gallium(III) arsenide, boron-gallium pair (B(Ga)–Ga(As)), charge +1, spin 1/2, about Cs symmetry
functional: PBEsol on HSE06 geometries
remark: probably depends on the cell's size
N↑ − N↓ summed over all As atoms: 0.47 electrons
N↑ − N↓ summed over all B atoms: 0.00 electrons
N↑ − N↓ summed over all Ga atoms: 0.53 electrons